Calculated properties

CdS (F-43m), in shear on (111) along [11-2], other stresses relaxed by RPBE (remark: the same calculation in r2SCAN missed its lab check; another distortion may set in much earlier) => theoretical shear strength at the first true-stress peak 2.92 GPa
(101) surface of α-cristobalite SiO2 with 4.9 Q³ silanols/nm², band of the C-H stretch of CH2 bonded to C and N (the 2nd highest in wavenumber of 3 such; one mode per cell) at the reacting site after the step O-H* + SiMe3(NC4H8) → O-SiMe2(NC4H8)* + CH4, cell area 1.6 nm² by rev-vdW-DF2 (remark: the product may have lower forms) => d_avg of the bonds involved in the stretching mode 1.101 Å
amorphous InGaZnO_x (In/Ga/Zn molar ratio 3/1/1), O atom (bonded to 4 In; 3.99 Å from the defect) at an O vacancy holding two H (charge +2; as one H on metal and a hydroxyl; the missing O was bonded to 2 In and 1 Ga; nearest metals Ga at 1.7 Å, In at 2.3 Å, In at 2.9 Å, In at 3.3 Å and Zn at 3.4 Å) by HSE06 on r2SCAN geometries (remark: such values missed their lab check; a learned potential made the glass; includes a lasting rearrangement of the glass) => ¹⁷O quadrupole coupling C_Q (eQV_zz/h) 2.95 MHz
interstitial H near the Si2N2O/Si(001) interface, 0.4 Å into the amorphous Si2N2O from interface 2, bonded to 1 N at charge +1, bonded to 1 N at charge -1, Fermi level at the VBM of Si, against H2 molecules by HISS (remark: one site in one model; the H stays a proton, with its electrons on the stack's own atoms; not checked against measurements) => defect formation energy in charge state 0 0.62 eV, defect formation energy in charge state -1 1.88 eV
α-GaN, defect pair of substitutional Mn on the Ga site and the F interstitial (Mn(Ga)–F(i)), charge 0, spin 3/2, about Cs symmetry, nucleus: Mn with 1 F at 1.82 Å and 4 N at 1.92 to 2.02 Å, part of the defect and with the most spin by PBEsol on HSE06 geometries => Voronoi spin population of the atom 2.810 electrons
GaSb (F-43m), C on Sb's site at the Ga core of the 90° Shockley partial, Burgers vector 1/6⟨112⟩, line along ⟨110⟩, glide plane (111), core structure: glide set, with the double-period reconstruction, one defect per 17.3 Å of line by dielectric-dependent r2SCAN hybrid on r2SCAN geometries (remark: the same calculation in r2SCAN missed its lab check in Si; includes the potential of a charged line, which depends on the cell; an electronic state is unsure) => defect–dislocation interaction energy at defect charge q = -1, with attraction counted as positive 0.21 eV
I-covered 4H-SiC(11-20) (bare starting surface, 1.9 I nm⁻²), reaction 1/2 I2(g) → I(surface), 1.07 nm² surface cell by rev-vdW-DF2//r2SCAN+rVV10 (remark: r2SCAN+rVV10 missed its lab check on metals) => mean ΔE_rxn from zero up to this coverage -1.50 eV
orthorhombic YF3 (No. 62), substitutional H on the F site (H(F)), Wyckoff site 8d, coordinated by 3 Y and 8 F at an average distance of 2.55 Å by G0W0 from r2SCAN + r2SCAN relaxation energies (remark: an unsure finite-size correction; the carriers may be the host's own; a charge may not be stable; the host's gap may be too narrow; not converged with the cell's size; not checked against measurements) => ε(3-/2-) − Ev 11.15 eV, ε(4-/3-) − Ev 11.23 eV
the reaction NH3* → NH2* + H* on Ir(211) precovered with 1.6 (MeCp) per nm², 1.82 nm² cell by rev-vdW-DF2 (remark: not checked against measurements) => ΔrE for separately adsorbed species -0.70 eV
surface reaction CO(ads) → C(ads) + O(ads) on Al/Co-terminated CoAl(110) with 6.6 CO per nm² coadsorbed, surface cell area 0.91 nm² by harmonic transition-state theory on optB88-vdW//rev-vdW-DF2 (remark: the same calculation in rev-vdW-DF2 missed its lab check on clean surfaces' barriers; the layer rearranges into a higher form than its reference, and a lower one may exist; any barrier to entering the layer is left out) => common logarithm of the reaction probability per surface collision from the gas phase at 300 °C, layer blocking not included -5.3
the transition state for diffusion of F into the W(110) surface, the most weakly bound atom of an adsorbed layer of 10.5 F atoms/nm² (6 per cell), with the others left on the surface, between its most stable site on the surface and that up to 2.15 Å deep by rev-vdW-DF2 (remark: the saddle leads to a state with another adatom moved) => lower of the two F vibrational frequencies perpendicular to the path (host atoms fixed) 409 cm^-1, vibrational wavenumber of F in the frozen host (upper of two modes normal to the path) 551 cm^-1
gaseous AuCl(N2), name: chloro(dinitrogen)gold by G0W0@ωB97X-D3(BJ)//ωB97X-D3(BJ) (remark: not checked against measurements) => binding energy of the occupied level numbered 1 from the HOMO, degenerate sets counted once 10.2 eV, binding energy of the occupied level numbered 2 from the HOMO, degenerate sets counted once 10.7 eV, binding energy of the occupied level numbered 3 from the HOMO, degenerate sets counted once 12.0 eV, binding energy of the occupied level numbered 4 from the HOMO, degenerate sets counted once 13.0 eV, binding energy of the occupied level numbered 5 from the HOMO, degenerate sets counted once 13.0 eV, binding energy of the occupied level numbered 6 from the HOMO, degenerate sets counted once 17.8 eV
amorphous InGaZnO_x (In/Ga/Zn molar ratio 1/1/2), 12 O atoms (those within 4 Å of the defect) at an O vacancy (charge 0; the missing O was bonded to 2 In and 2 Zn; nearest metals Zn at 1.6 Å, In at 1.9 Å, In at 2.4 Å, Zn at 2.6 Å and Ga at 3.3 Å) by r2SCAN (remark: not checked against measurements; a learned potential made the glass) => mean O 1s binding energy shift in the initial-state approximation, relative to the same atoms without the defect 0.02 eV
cubic AlAs, Al antisite on the As site (Al(As)), total spin moment of 0 μB in the +4 charge state and 1 μB in the +3 charge state by DD-r2SCAN (remark: one charge is never the lowest (negative U); such values missed their lab check) => vertical emission energy for radiative capture of an electron by the defect in charge state +4 1.63 eV, vertical photoionization energy for hole emission from charge state +4 0.71 eV
gaseous Ni(allyl)(hfac), name: (allyl)(hexafluoroacetylacetonato)nickel by G0W0@ωB97X-D3(BJ)//ωB97X-D3(BJ) (remark: not checked against measurements) => binding energy of the occupied level numbered 31 from the HOMO, degenerate sets counted once 22.4 eV, binding energy of the occupied level numbered 32 from the HOMO, degenerate sets counted once 23.7 eV, binding energy of the occupied level numbered 33 from the HOMO, degenerate sets counted once 24.6 eV, binding energy of the occupied level numbered 34 from the HOMO, degenerate sets counted once 25.5 eV, binding energy of the occupied level numbered 35 from the HOMO, degenerate sets counted once 26.2 eV, binding energy of the occupied level numbered 36 from the HOMO, degenerate sets counted once 32.6 eV
Al3 Cu2 (No. 164), defect pair of the O interstitial and an Al monovacancy (O(i)–V(Al)), vacant Al site, Wyckoff position 2d by r2SCAN (remark: not checked against measurements; a lower pair with a displaced host atom isn't counted; only metastable, as the same atoms are lower as a pair) => ΔEf relative to the most stable O site (Cu-rich limit set by E_f = 0 for a native defect) 1.19 eV, ΔEf relative to the most stable O site (Al-rich limit set by E_f = 0 for a native defect) 1.82 eV, formation energy above that of the most favorable O site, for chemical potentials at the middle of their allowed range 1.42 eV